First-principles data

crystal  space group  functional  result
cubic MnCo$_{3}$Ga$_{4}$  Im$\bar{3}$m  OFR2  mass per unit volume 9.09 g/cc; DOS at E$_{F}$ 0.72 per eV per atom
monoclinic LiCdSiO$_{3}$(OH)  P2$_{1}$  r²SCAN+D4  mass per unit volume 3.98 g/cc; decomposition energy ΔE$_{d}$ (compound minus competing phases) 50 meV/atom